BEEF-vdW predicts that the point defect In_Ge in MnGaGe [P4/nmm] (1 out of 8) (remark: doubtful: it includes the strain energy of another functional's geometry) has a substitution energy E_sub of 0.78 eV.

optB88-vdW predicts that the point defect Sn_Au in body-centered cubic Au (1 out of 54) (remark: doubtful: it includes the strain energy of another functional's geometry) has a substitution energy E_sub of 0.45 eV.

r²SCAN gives S substituting for As in BaMgAsH [P3m1] (1 in 9) a substitution energy E_sub of 0.02 eV.

r2SCAN+rVV10 predicts that the point defect Au_Pt in Ti3Pt [Pm-3n] (1 out of 8) has a substitution energy E_sub of 1.15 eV.

r2SCAN+rVV10 predicts that Ir substituting for Zr in AlB2-type ZrB2 [P6/mmm] (1 in 8) has a substitution energy E_sub of 5.24 eV.

HSE06 gives Ge substituting for Al in InGaAl2P4 [I-42m] (1 in 16) a substitution energy E_sub of 2.55 eV.

r2SCAN+D3(BJ) predicts that the point defect Hf_Ba (4-fold site) in palmierite-type Ba3Nb2O8 (1 out of 6) has a substitution energy E_sub of 4.78 eV.

vdW-DF2 gives the point defect Au_Zn (site 2 of 2) in CdZn2S3 [P6_3mc] (1 out of 16) (remark: doubtful: it includes the strain energy of another functional's geometry) a substitution energy E_sub of 2.70 eV.